## Sr4CaAu5 intermetallic in P4/mmm
r²SCAN results
gold 5d occupation number per atom: 9.9
Au 5d-band center vs. EF (occupied states): -4.65 eV

## CsRbNaBi intermetallic in P-3m1
r²SCAN+rVV10 results
bismuth 6p occupation number per atom: 4.7
bismuth 6p band centre (filled states only, valence band top at zero): -0.45 eV

## sodium calcium mercury fluoride (NaCaHgF6) in P42nm
r²SCAN results
mercury 5d occupation number per atom: 9.5
mercury 5d band centre (filled states only, valence band top at zero): -4.84 eV
fluorine 2p occupation number per atom: 5.7
fluorine 2p band centre (filled states only, valence band top at zero): -2.09 eV

## rubidium potassium silver arsenide (Rb2KAg3As2) in R-3m
r²SCAN+rVV10 results
arsenic 4s occupation number per atom: 1.8
arsenic 4s band centre (filled states only, valence band top at zero): -9.60 eV
arsenic 4p occupation number per atom: 4.4
arsenic 4p band centre (filled states only, valence band top at zero): -1.20 eV

## half-Heusler NbCoGe
r²SCAN results
germanium 4p occupation number per atom: 3.1
germanium 4p band centre (filled states only, valence band top at zero): -2.80 eV

## SrCu2Au3 intermetallic in P6/mmm
r²SCAN results
copper 3d occupation number per atom: 9.8
Cu 3d-band center vs. EF (occupied states): -2.73 eV
gold 5d occupation number per atom: 9.8
Au 5d-band center vs. EF (occupied states): -4.94 eV

## La4In5S13 in Pbam
r²SCAN results
sulfur 3p occupation number per atom: 4.6
S 3p-band center vs. EF (occupied states): -3.86 eV

## titanium nickel antimonide (Ti3Ni4Sb4) in I-42m
r²SCAN results
titanium 3d occupation number per atom: 2.9
titanium 3d band centre (filled states only, valence band top at zero): -1.84 eV
nickel 3d occupation number per atom: 8.9
nickel 3d band centre (filled states only, valence band top at zero): -2.15 eV
antimony 5s occupation number per atom: 1.6
antimony 5s band centre (filled states only, valence band top at zero): -9.81 eV

## HfZrIr2As2 in Pm
r²SCAN results
hafnium 5d occupation number per atom: 2.9
hafnium 5d band centre (filled states only, valence band top at zero): -2.60 eV
zirconium 4d occupation number per atom: 3.0
zirconium 4d band centre (filled states only, valence band top at zero): -2.44 eV
iridium 5d occupation number per atom: 8.0
iridium 5d band centre (filled states only, valence band top at zero): -2.92 eV

## Sr6SnSi2 in Immm
r²SCAN results
tin 5s occupation number per atom: 1.8
Sn 5s-band center vs. EF (occupied states): -6.84 eV
tin 5p occupation number per atom: 4.1
Sn 5p-band center vs. EF (occupied states): -1.44 eV
silicon 3p occupation number per atom: 4.0
Si 3p-band center vs. EF (occupied states): -1.51 eV

## ScMnRuAl intermetallic in F-43m
r²SCAN results
aluminum 3p occupation number per atom: 2.5
aluminum 3p band centre (filled states only, valence band top at zero): -3.19 eV

## thallium dysprosium indium iodide (Tl2DyInI6) in R3
r²SCAN+rVV10 results
thallium 6s occupation number per atom: 2.0
thallium 6s band centre (filled states only, valence band top at zero): -4.49 eV
thallium 6p occupation number per atom: 0.9
dysprosium 5d occupation number per atom: 1.8
indium 5s occupation number per atom: 1.9
indium 5s band centre (filled states only, valence band top at zero): -2.72 eV